Simulation summary

Within PBEsol, with HSE06's band energies, ZnBe3Se4 (#215) is found to have a percentage of hole resistivity due to acoustic phonon scattering (rounded to the nearest 5%) of 15 %, a hole momentum relaxation time of 46 fs, a mobility of holes along the most favourable axis, computed using full matrix elements of 120 cm² V⁻¹ s⁻¹, an absolute value of the Seebeck coefficient S at p = 10¹⁸ cm⁻³ (p-type, same model) of 450 μV/K, a hole density-of-states effective mass (HSE06 bands) of 1.04 m_0 and a weighted hole mobility μ(m*_DOS/me)^(3/2) of 130 cm² V⁻¹ s⁻¹.